Q: What does AM05 give for AsCa2Ni3 (R-3m) (remark: doubtful: it includes the strain energy of another functional's geometry)?
A: The energy of formation is -0.36 eV per atom.

Task: estimate the M06-SX result for CdCu7 (Fm-3m).
Answer: density of states within about 0.2 eV of the Fermi level 0.213 states/eV per atom